* H_i in amorphous InGaZnO4 generated with a cooling rate of 3 K/ps, mean over samples: HSE06 + transition-state theory with r2SCAN prefactors (remark: a learned potential made the glass; the activation energy is too high, to judge by measurements) log₁₀ D_eff (cm² s⁻¹) at 100 °C, accounting for trapping in charge state -1, with the Fermi level at the conduction-band minimum -17.4, log₁₀ D_eff (cm² s⁻¹) at 200 °C, accounting for trapping in charge state -1, with the Fermi level at the conduction-band minimum -14.0